With r²SCAN+DMFT at 600 K with a fixed double counting, we obtain for cubic SrVO3 [Pm-3m] (double counting: fixed, bands: r2scan, kelvin: 600) a magnetic ions' share of the states at the poorer edge of the gap by DMFT, taken as 0 if there is no gap or a wide band sets it of 0.00 %.